Calculated properties

| compound | symmetry | system | functional | remark | result |
|---|---|---|---|---|---|
| ordered PbS0.4Se0.2Te0.4 | C2/m | neutral Se-on-Pb antisite defect (Se_Pb) (next to 2 S, 1 Se and 3 Te), vs. pure elements, 30 atoms/cell | DFT (PBEsol) | doubtful | formation energy 1.8 eV |
| ordered ScAs0.5Sb0.5 | P6_3/mmc | - | rMS-RPBEl | doubtful | density of states within about 0.4 eV of the Fermi level 0.226 states/eV per atom |
| As5P | Aem2 | freestanding sheet, 2-layer | rev-vdW-DF2 | - | mean distance to the nearest neighbour 2.446 Å; height between the outermost atoms 7.995 Å; mean spacing of the layers 5.438 Å |
| Ti5NbAl6 | Immm | - | HSEsol | - | density of states within about 0.4 eV of the Fermi level 0.526 states/eV per atom |
| ordered Cd0.5Zn0.5S | I-4m2 | In incorporated on the Zn sublattice (In_Zn), substituted fraction x = 1/8 | r2SCAN meta-GGA | - | substitution energy 1.3 eV |
| NbCu2(100) | I4/mmm | 8.1 Å thick layer | HSE06 hybrid DFT | doubtful: it includes the strain energy of another functional's geometry | surface energy 2.1 J/m2 |
| LaFeSi2(001) | Cmcm | 10.0 Å thick layer | r2SCAN meta-GGA | - | density of states within about 0.2 eV of the Fermi level 0.549 states/eV per atom; spin polarisation near the Fermi level -21.67 %; largest spin moment on one atom 2.310 μB |
| MoCrAs2P2 | Cm | - | HSEsol | - | density of states within about 0.4 eV of the Fermi level 0.145 states/eV per atom; energy of mixing from MoCrAs4 and MoCrP4 in the Cm structure 16.55 meV/atom |
| YScRuAg | P4mm | neutral Y interstitial, 32-atom cell, from the pure elements | PET-OMat-S (machine-learned potential) | - | formation energy 4.5 eV |
| antifluorite Mg2C(110) | - | 7.7 Å thick layer | PBEsol+D3(BJ) | - | electron affinity 3.7 eV |
| Ti6In2Se | Fm-3m | - | vdW-DF-cx | doubtful: it includes the strain energy of another functional's geometry | formation energy -0.4 eV/atom |
| HfAuN | R-3m | - | DFT (PBEsol) | - | shear modulus (Hill average) 48.35 GPa; Young's modulus (Hill average) 131.1 GPa; elastic constant C11 219.1 GPa; elastic constant C12 144.5 GPa; elastic constant C13 108.7 GPa; elastic constant C33 204.1 GPa |
| ScHfPd6 | P6_3/mmc | neutral Pd vacancy (V_Pd) (site 1 of 2), 32 atoms per supercell | r2SCAN meta-GGA | - | density of states within about 0.4 eV of the Fermi level 0.356 states/eV per atom |
| CaLaCo4 | F-43m | neutral Ca-on-La antisite, 24-atom cell | DFT (PBEsol) | - | density of states within about 0.4 eV of the Fermi level 1.329 states/eV per atom; spin polarisation near the Fermi level -53.40 %; net spin moment of the cell 14.16 μB; largest spin moment on one atom 1.078 μB |
| Sc2FeSiGe | C2/m | - | DFT (PBEsol) | - | volume 16 Å³/atom |
| Mg3NiPd2Ga3 | P-62m | - | DFT-LDA | doubtful: it includes the strain energy of another functional's geometry | formation energy -0.5 eV/atom |
| BaPtAuBiSb(010) | P2_1/m | 7.2 Å thick layer | DFT (PBEsol) | - | surface energy 0.7 J/m2 |
| CsRbH2Br4 | I422 | - | PET-OMat-S (machine-learned potential) | - | volume 35 Å³/atom |
| face-centered cubic Au | - | Mg substitutional (Mg_Au), substituted fraction x = 1/27 | DFT-LDA | - | density of states within about 0.4 eV of the Fermi level 0.293 states/eV per atom |
| HfMn | Fd-3m | Ti substituting for Hf, 1 in 12 | r2SCAN meta-GGA | doubtful | spin polarisation near the Fermi level 1.20 % |
| KAgSe(100) | P4/nmm | 17.8 Å thick layer | r2SCAN meta-GGA | - | calculated band gap 0.9 eV |
| B11 TiAg | - | - | PBEsol+DMFT | - | largest lasting moment of a d shell in the paramagnet 0.054 μB; largest instantaneous moment of a d shell 1.672 μB |
| Ta3W5(110) | P4/mmm | 6.8 Å thick layer | r2SCAN meta-GGA | - | work function 4.8 eV |
| YAu2In(11-20) | P6_3/mmc | 9.4 Å thick layer | HSE06 hybrid DFT | - | work function 4.1 eV |
| In3P2Sb(110) | Cmc2_1 | 4.2 Å thick layer | HSE06 hybrid DFT | - | calculated band gap 2.5 eV |
| Y2Sc2Ge2N(100) | I4/mmm | 6.4 Å thick layer | DFT (PBEsol) | - | work function 3.4 eV |
| FeCoSi(10-10) | P-62m | 10.1 Å thick layer | HISS | doubtful: the run may have ended in a false, metastable or unconverged electronic or spin state | work function 4.3 eV |
| Ba3CaFe2O9 | P-3m1 | Cu incorporated on the Fe sublattice (Cu_Fe), substituted fraction x = 1/6 | DD-PBE0 | - | calculated widest gap near the Fermi level 0.828 eV; calculated gap between filled and empty levels 0.765 eV; net spin moment of the cell 3 μB; largest spin moment on one atom 2.372 μB |
| ordered Ga0.4Al0.6P0.2As0.8 | R3m | Be incorporated on the Al sublattice (Be_Al) (site 2 of 3), substituted fraction x = 1/21 | HSE06 hybrid DFT | - | calculated widest gap near the Fermi level 1.970 eV; calculated gap between filled and empty levels 0.000 eV |
| Co3Ag | Pmmn | - | HSE06 hybrid DFT | - | calculated band gap 0.0 eV |
| 211 MAX phase V2AlC | - | - | r2SCAN-L | - | density of states within about 0.4 eV of the Fermi level 0.558 states/eV per atom |
| Ca2Ag6Zn | P-3m1 | Ni incorporated on the Ag sublattice (Ni_Ag), substituted fraction x = 1/18 | r2SCAN meta-GGA | - | lattice constant a 5.786 Å; lattice constant c 6.180 Å; mean distance from the doped site to its 10 nearest neighbours 2.815 Å; change in volume per atom -1.838 % |